Computed values

## Zr2IrGa3 (R-3m, rhombohedral)
DFT-PBEsol results
mean density of states in a window of roughly ±0.4 eV centred on EF: 0.678 states/eV per atom

## full-Heusler MnCo2Sn, Pd-on-Mn substitution (PdMn), 1 in 8
DFT-PBEsol results
mean density of states in a window of roughly ±0.4 eV centred on EF: 0.502 states/eV per atom
spin polarisation near the Fermi level: 16.15 %
net magnetic moment of the simulation cell (spin only): 38.78 μ_B
maximum site-projected spin moment: 3.197 μ_B

## GdRu3B2 (P6/mmm, hexagonal)
DFT (r2SCAN) results
mean density of states in a window of roughly ±0.4 eV centred on EF: 0.622 states/eV per atom
spin polarisation near the Fermi level: 15.83 %
maximum site-projected spin moment: 6.867 μ_B

## HfZr3Ir4Ni4 (Cm)
r²SCAN+rVV10 results
mean density of states in a window of roughly ±0.4 eV centred on EF: 0.705 states/eV per atom
E_mix (ref. HfIrNi and ZrIrNi, both Cmcm): 0.502 meV per atom